DFT results

| compound | space group | functional | result |
|---|---|---|---|
| Mn3Ni4Ga | I4/mmm | r2SCAN with spin–orbit coupling | MAE per unit volume -0.32 MJ/m³; magnetocrystalline anisotropy energy -0.028 meV per magnetic atom |
| Nb6VFe | I4/mmm | r2SCAN with spin–orbit coupling | MAE per unit volume 0.21 MJ/m³; magnetocrystalline anisotropy energy 0.087 meV per magnetic atom |
| ZnCr2TiO6 | R3 | r2SCAN with spin–orbit coupling | MAE per unit volume -0.013 MJ/m³; magnetocrystalline anisotropy energy -0.0042 meV per magnetic atom |
| Ti4Co3Cu | Pmmm | r2SCAN with spin–orbit coupling | MAE per unit volume 0.014 MJ/m³; magnetocrystalline anisotropy energy 0.0031 meV per magnetic atom |
| WMn3Pd12 | P4/mmm | r2SCAN with spin–orbit coupling | MAE per unit volume 0.85 MJ/m³; magnetocrystalline anisotropy energy 0.42 meV per magnetic atom; μ₀H_a 3.1 T; dimensionless magnetic hardness (κ) 1.48; theoretical (BH)_max 97 kJ/m³ |
| LaFeNi | Imma | r2SCAN with spin–orbit coupling | MAE per unit volume 0.21 MJ/m³; magnetocrystalline anisotropy energy 0.068 meV per magnetic atom |
| FeCoGa2 | P4/mmm | r2SCAN with spin–orbit coupling | MAE per unit volume 0.35 MJ/m³; magnetocrystalline anisotropy energy 0.054 meV per magnetic atom |
| Ni6PdPt5 | Immm | r2SCAN with spin–orbit coupling | MAE per unit volume 2.18 MJ/m³; magnetocrystalline anisotropy energy 0.36 meV per magnetic atom; μ₀H_a 9.5 T; dimensionless magnetic hardness (κ) 2.88; theoretical (BH)_max 66 kJ/m³ |
| Ca3MnP3 | Imm2 | r2SCAN with spin–orbit coupling | MAE per unit volume 0.041 MJ/m³; magnetocrystalline anisotropy energy 0.041 meV per magnetic atom; μ₀H_a 0.36 T |
| Fe2Ni8As | C2/m | r2SCAN with spin–orbit coupling | MAE per unit volume 0.13 MJ/m³; magnetocrystalline anisotropy energy 0.0096 meV per magnetic atom; μ₀H_a 0.31 T; dimensionless magnetic hardness (κ) 0.39; theoretical (BH)_max 177 kJ/m³ |
| Rb2LaGdO4 | P-3m1 | r2SCAN with spin–orbit coupling | MAE per unit volume 0.036 MJ/m³; magnetocrystalline anisotropy energy 0.034 meV per magnetic atom |
| Y3ZrFe8 | R3m | r2SCAN with spin–orbit coupling | MAE per unit volume 0.061 MJ/m³; magnetocrystalline anisotropy energy 0.0093 meV per magnetic atom; μ₀H_a 0.18 T; dimensionless magnetic hardness (κ) 0.33; theoretical (BH)_max 96 kJ/m³ |
| W2MnB2 | Immm | r2SCAN with spin–orbit coupling | MAE per unit volume 1.40 MJ/m³; magnetocrystalline anisotropy energy 0.46 meV per magnetic atom; μ₀H_a 7.8 T; dimensionless magnetic hardness (κ) 2.93; theoretical (BH)_max 41 kJ/m³ |
| Zr3Co2AuAl3 | P-62m | r2SCAN with spin–orbit coupling | MAE per unit volume -0.14 MJ/m³; magnetocrystalline anisotropy energy -0.068 meV per magnetic atom |
| ordered Zr0.5Ti0.5I3 | C2/m | r2SCAN with spin–orbit coupling | MAE per unit volume 0.037 MJ/m³; magnetocrystalline anisotropy energy 0.070 meV per magnetic atom |
| RhPd4Pt4 | I4/mmm | r2SCAN with spin–orbit coupling | MAE per unit volume -3.07 MJ/m³; magnetocrystalline anisotropy energy -2.6 meV per magnetic atom |